First-principles data

1. isolated neutral Cl–Ca diatomic system, lowest potential curve found, separated-atom asymptote set to zero: scalar-relativistic MP2 (remark: not checked against measurements) interaction energy at a separation of 0.45 Å 1049.6 eV, interaction energy at a separation of 0.6 Å 485.1 eV, interaction energy at a separation of 0.7 Å 317.0 eV, interaction energy at a separation of 0.8 Å 206.1 eV, interaction energy at a separation of 0.9 Å 131.4 eV, interaction energy at a separation of 1 Å 84.95 eV
2. bare alpha-Al$_2$O$_3$ (0001), surface Al atom (bonded to 3 O, and to N of the adsorbate; 0.3 Å above the adsorbate-free surface's top heavy atom; one of 2 alike) beside reacted ZrCp(NMe2)3 (split into C6H18N3Zr (on Al and O) and C5H5 (on Al)), adsorption density 0.73 nm⁻²: PBEsol ΔSCF on r2SCAN+rVV10 geometries (remark: its lab check passed, but had no case like this; its calibration, in a metal, may not carry over; other products may be lower) BE(Al 2p3/2) relative to E$_{vac}$ of the surface prior to adsorption (single-line experimental calibration) 78.06 eV
3. Al(C$_2$H$_5$)I$_2$* → AlI$_2$* + C$_2$H$_5$* on Al-terminated γ-TiAl(110): harmonic transition-state theory on rev-vdW-DF2 (remark: this method missed its lab check on barriers; the saddle has no imaginary mode on a rigid slab) log10(k$_f$/s⁻¹) at 200 °C 9.5, log10(k$_f$/s⁻¹) at 300 °C 10.0, log10(k$_f$/s⁻¹) at 400 °C 10.3, log10 of the site-normalized backward rate constant in s⁻¹ at unit coverages, 300 °C 11.0, reactive sticking coefficient at 300 °C (log10) 0.0
4. W(110) (clean surface), methoxo(methyl)bis(methylcyclopentadienyl)hafnium adsorbed on a full inhibitor layer of aniline (bound by aniline → C6H6N* + ½ H2; 2.0 per nm²), less one molecule per cell,, surface cell area 1.48 nm², p = 10 Pa: transition-state theory on r2SCAN+rVV10 (remark: not checked against measurements; with estimated vibrations) log10 of the fractional coverage of physisorbed or chemisorbed intact molecules in equilibrium with the gas at 250 °C, not counting reactions 0.0
5. O vacancy holding two H in amorphous In-Ga-Zn oxide (In:Ga:Zn = 3:2:1), averaged over sites: DD-PBE0 + transition-state theory with r2SCAN prefactors (remark: a learned potential made the glass; not checked against measurements; in r2SCAN it would probably ionise first at some sites) log10 of the hop rate (s⁻¹) for the lowest-barrier H jump between metal atoms, charge state 0, 100 °C 1.5, log10 of the hop rate (s⁻¹) for the lowest-barrier H jump between metal atoms, charge state 0, 250 °C 4.7, log10 of the hop rate (s⁻¹) for the lowest-barrier H jump between metal atoms, charge state 0, 400 °C 6.4
6. IrCl(ad) + H(ad) → Ir(ad) + HCl(ad) on Ir(111): optB88-vdW//rev-vdW-DF2 (remark: the same calculation in rev-vdW-DF2 missed its lab check; only an estimate, as no saddle converged; the top lies below the separated reactants or products) E$_a$ relative to separately adsorbed reactants 1.99 eV
7. gaseous NiCl2(C2H4), name: dichloro(ethylene)nickel: ωB97X-D3(BJ) Hirshfeld charge q(Ni) 0.35 e, partial charge per Cl atom (Hirshfeld) -0.28 e, Hirshfeld charge on the C2H4 ligand 0.20 e, Hirshfeld spin on Ni 1.65, Hirshfeld spin population per Cl atom 0.14, Hirshfeld spin population on the ethylene ligand 0.08
8. amorphous In-Ga oxide (In:Ga = 3:1), In atom (bonded to 6 O at 2.15 to 2.33 Å), defect-free, quenched sample 1: LAK on r2SCAN geometries (remark: such values missed their lab check, which had only other elements; a learned potential made the glass) C_Q (e²qQ/h) of ¹¹⁵In 152 MHz